Computed values

According to r2SCAN with semicore states, a Ga atom (bonded to 4 O at 1.86 to 1.88 Å) in In-Ga-O in the amorphous phase (In:Ga at. ratio 1:5) (pristine structure from quench run 8) (remark: such values missed their lab check; a learned potential made the glass) has a gallium-71 quadrupolar coupling C_Q of 18.4 MHz.
At the HSE06 on r2SCAN geometries level, a Ga atom (bonded to 4 O; 3.26 Å from the defect) at interstitial H (charge +1; as a hydroxyl; nearest metals Ga at 2.5 Å, Zn at 2.6 Å, Ga at 3.2 Å, Zn at 3.3 Å and Ga at 3.3 Å) in Ga-Zn-O in the amorphous phase (Ga:Zn at. ratio 2:1) (remark: such values missed their lab check; a learned potential made the glass; includes a lasting rearrangement of the glass) shows a gallium-71 quadrupolar coupling C_Q of -16.2 MHz.
According to r2SCAN, a Ga atom (neighbours O at 1.82, 1.83, 1.84 and 1.93 Å; nearest metal Ga at 3.05 Å; 2.35 Å from the defect) at an O vacancy (charge +2; the missing O was bonded to 2 Ga and 1 Zn; nearest metals Ga at 1.6 Å, Ga at 2.4 Å, Zn at 2.8 Å, Ga at 3.4 Å and Ga at 3.6 Å) in Ga-Zn-O in the amorphous phase (Ga:Zn at. ratio 5:1) (remark: such values missed their lab check; a learned potential made the glass) has a gallium-71 quadrupolar coupling C_Q of 22.6 MHz and a quadrupole asymmetry parameter η of 0.43.
At the r2SCAN with semicore states level, a Ga atom (bonded to 4 O at 1.82 to 1.88 Å) (the 2nd highest in coupling of 3 such) in amorphous 1:4:1 indium-gallium-zinc oxide (pristine structure from quench run 3) (remark: such values missed their lab check; a learned potential made the glass) shows a gallium-71 quadrupolar coupling C_Q of 21.3 MHz.